{"formula": "Rh2ZrSc(110)", "sg": "Fm-3m, #225", "case": "11.4 Å film", "xc": "PBEsol", "E_surf [J/m²]": 1.6}
{"formula": "BiTlLiCs(11-20)", "sg": "R3m, #160", "case": "4.9 Å film", "xc": "HSE12", "computed E_g (direct) [eV]": 1.585}
{"formula": "In3Se2S2(010)", "sg": "C2/m, #12", "case": "7.7 Å film", "xc": "r²SCAN+D3(BJ)-ATM", "E_surf [J/m²]": 0.4}
{"formula": "SnS2", "case": "O-for-S substitution in a sheet, 1 in 24", "xc": "HSEsol", "electron affinity (EA) [eV]": 5.0}
{"formula": "Au2RbPSe4(010)", "sg": "I222, #23", "case": "8.0 Å film", "xc": "PBEsol", "computed band gap E_g [eV]": 1.6}
{"formula": "HfRhSi", "case": "(100) film, about 13 Å thick, with Zr for the outermost Hf", "xc": "HISS", "computed band gap E_g [eV]": 0.0}
{"formula": "GaAg2CaS4(100)", "sg": "I-42m, #121", "case": "6.8 Å film", "xc": "HSE06", "remark": "doubtful: it includes the strain energy of another functional's geometry", "E_surf [J/m²]": 0.3}
{"formula": "FeSc2Mg", "sg": "P4/mmm, #123", "xc": "r2SCAN", "formation energy [eV atom⁻¹]": 0.0}